Calculated properties

Li2Ti6H7 (Fm-3m) by DFT-r2SCAN → formation energy -0.25 eV per atom
Cu4AsO8 (R3m) by DFT-r2SCAN → formation energy -0.74 eV per atom